{"compound": "a-SiO2 (4.1 OH/nm²)", "system": "band of the rock of CH3 bonded to C (mixed with the rock of CH3 bonded to N; rock of CH2 bonded to C and N; the higher in wavenumber of 2 such; one mode per cell) at the reacting site after the step O-H* + (O)2Hf(NEtMe)2* → (O)3Hf(NEtMe)* + HNEtMe (earlier: Hf(NEtMe)4 binds at O-H and loses NEtMe as HNEtMe, then the grafted group loses NEtMe as HNEtMe to another O-H), cell covering 1.5 square nanometres", "method": "rev-vdW-DF2", "remark": "not checked against measurements; one small patch, and a learned potential made the glass; the product may have lower forms", "infrared band strength per cell for out-of-plane polarisation [km/mol]": 13}